Task: estimate the PW91 result for orthorhombic H3SbZr [No. 63].
Answer: electronic DOS in a window of about ±0.2 eV centered on the Fermi energy 0.231 states/eV per atom

Task: estimate the rigid-ion Morse (force field) result for rhombohedral ordered Mg0.6Zn0.4O [No. 166].
Answer: lowest zone-center optical phonon frequency (negative if imaginary) 98.71 1/cm

Q: What does PBE+D3(BJ) give for rhombohedral F2H2LuNa [No. 160]?
A: The E_form is -2.0 eV per atom.

Q: What does HSE06@PBE give for monoclinic AsO10PSb2 [No. 5] (-2.25% strain applied along the [001] axis)?
A: The calculated minimum direct band gap is 4.031 eV.

Q: What does DFT (PBEsol) give for ZrCuAl4 [Cmme]?
A: The electronic DOS in a window of about ±0.4 eV centered on the Fermi energy is 0.549 states/eV per atom.

Q: What does r²SCAN+D3(BJ) give for trigonal Br6PbSn [No. 149]?
A: The mean atomic volume is 36 A^3/atom.

Experimentally, TeZn (F-43m) has a band gap of 2.25 eV (zinc blende).
Task: estimate the GW (G0W0@PBE) result for zinc-blende TeZn.
Answer: calculated minimum direct band gap 1.753 eV

Task: estimate the r²SCAN+rVV10 result for trigonal ordered GaTe0.5Se0.5 [No. 156] (remark: doubtful: it includes the strain energy of another functional's geometry).
Answer: ΔE relative to the P-6m2 ordered structure (30% unlike pairs) 0.121 meV per atom

Task: estimate the DFT (PBEsol) result for triclinic H6Li2O10SSe [No. 1] (remark: doubtful).
Answer: calculated Eg 4.1 eV

Task: estimate the DFT (PBEsol) result for Ba2SrSi6N2O12 [P3] (at 3 GPa).
Answer: mean atomic volume 13 A^3/atom

Q: What does PET-OMat-S (machine-learned potential) give for monoclinic Fe3Mo5Zr4 [No. 12]?
A: The lowest zone-center optical phonon frequency (negative if imaginary) is 81.42 1/cm.

Q: What does PET-OMAD-S (machine-learned potential) give for CaPd5 [P6/mmm]?
A: The lowest zone-center optical phonon frequency (negative if imaginary) is 59.90 1/cm.